MgIr4Al3 in P4/mmm, tetragonal; DFT-r2SCAN; phonon-limited resistivity at 300 K along the best direction in r2SCAN: 1.57 μΩ cm
HfSbTe in Immm, orthorhombic; DFT-r2SCAN; phonon-limited resistivity at 300 K along the best direction in r2SCAN: 41.49 μΩ cm; ratio of the highest to the lowest resistivity by direction in r2SCAN: 4.85; phonon-limited resistivity at 77 K by Ziman's formula in r2SCAN: 13.99 μΩ cm; rise of the phonon-limited resistivity with temperature at 300 K in r2SCAN: 0.35 % per K; Drude lifetime of the electrons at 300 K in r2SCAN: 27.8 fs; plasma energy in r2SCAN: 1.55 eV